Simulation summary

GGA-PBEsol gives InGa2Al3As6 (indium gallium aluminum arsenide) in P3m1, No. 156 (+3% biaxial strain parallel to (0001)) an atomic volume of 24.7 Å^3/atom.

MACE-MPA-0 (machine-learned potential) gives SrBaNaO6I in R3, No. 146 an enthalpy of formation of -1.81 eV per atom.

vdW-DF-C09 gives SnPb2Se3 (tin lead selenide) in P-3m1, No. 164 an atomic volume of 28.6 Å^3/atom.

GGA-PBEsol predicts that NaLi2BiI6 (sodium lithium bismuth iodide) in R3, No. 146 has an atomic volume of 34.4 Å^3/atom.

HSE06 gives NbCu in P63/mmc an atomic volume of 16.3 Å^3/atom.

r²SCAN+SOC predicts that CdHg3ZnSe5 in Imm2 (at 8 GPa) has an atomic volume of 24.8 Å^3/atom.

HSE06 predicts that Ba2Sb (barium antimonide) in Fm-3m, No. 225 (lattice parameters set to Ba2As values) has a density of electronic states g(E) within roughly 0.2 eV on either side of the Fermi level of 0.462 states/eV per atom and an average band velocity magnitude at EF of 4.905 10⁵ m/s.

PET-OMAD-S+D3(BJ) (machine-learned potential) predicts that SnCs2Cl2I2 in I4/mmm, No. 139 (-0.8% biaxial strain parallel to (100)) has a minimum optical phonon frequency ω_min at the Γ point (imaginary modes negative) of 26.07 1/cm.